| Compound | Symmetry | Method | Splitting of the top two valence bands [eV] |
|---|---|---|---|
| SmPr2Cs3Te6 | C2/m | r2SCAN+rVV10 | 0.00 |
| Fr4AtBr3 | Cmmm | r2SCAN+rVV10 | 0.05 |
| Ho2NBrCl2 | C2/m | r2SCAN+rVV10 | 0.45 |
| WDyO4Cl | C2/m | r2SCAN | 0.24 |
| Cs2KLaCl6 | P21/c | r2SCAN+rVV10 | 0.00 |
| Mo3InLiK2O12 | P2_1 | r2SCAN | 0.00 |
| BaPa2O6 | P-3m1 | r2SCAN | 0.09 |
| C8H4Cl2N2 | C2/c | r2SCAN+rVV10 | 0.00 |
| Cs2NaIF6 | P-1 | r2SCAN | 0.00 |
| BaCu4SeS2 | P4/mmm | r2SCAN | 0.00 |
| ZrS2 | I4/m | r2SCAN+rVV10 | 0.02 |
| β-thulium pyrosilicate | - | r2SCAN | 0.07 |
| PdGeSe3 | C2/m | r2SCAN+rVV10 | 0.31 |
| MgBi2Se4 | Fd-3m | r2SCAN+rVV10 | 0.00 |
| C13H13ClN2OS | P-1 | r2SCAN+rVV10 | 0.00 |
| TlAgPbF6 | P42nm | r2SCAN | 0.00 |
| potassium hexafluorobismuthate(V) (KBiF6) | P4_2/mcm | r2SCAN | 0.00 |
| CuGa5S8 | P-42m | r2SCAN | 0.00 |
| C4H4ON2S | P-1 | r2SCAN+rVV10 | 0.00 |
| barium disulfide (BaS2) | C2/c | r2SCAN+rVV10 | 0.10 |
| Ga2AuLiS4 | I-4 | r2SCAN | 0.02 |
| RaB2C2 | I4/mcm | r2SCAN | 0.34 |
| Be2YCsCl8 | R-3 | r2SCAN+rVV10 | 0.00 |
| C2H7NO3S | P2_1/c | r2SCAN+rVV10 | 0.00 |
| Ba3OSeS | P2_1/m | r2SCAN+rVV10 | 0.02 |
| ZnBa2N2 | I4/mmm | r2SCAN | 0.00 |
| C5H4Br2CuN | P2_1/c | r2SCAN+rVV10 | 0.00 |
| C14H16N2O2S4 | P21/c | r2SCAN+rVV10 | 0.00 |
| NbScSi2O8 | I-4m2 | r2SCAN | 0.23 |
| AlSrIO6 | P-31c | r2SCAN | 0.00 |
| InTl2Br3 | R-3c | r2SCAN+rVV10 | 0.93 |
| CuBiO2 | Immm | r2SCAN | 0.38 |